Formula; Symmetry; Case; Theory; Ionization potential [eV]
GeAs2; -; neutral vacancy on the Ge sublattice (site 2 of 2) in a sheet, 48-atom cell; WC; 5.19
K3InBr4 (100) surface; I4/mmm; 9.8 Å film; r2SCAN+D3(BJ)-ATM; 4.67
Sn2STe; Pmc21; (010) surface, 4.6 Å film; DFT (r2SCAN); 5.42
K2Na2HgAs2; R-3m; (11-20) surface, 10.6 Å film; hybrid DFT (HSE06); 3.50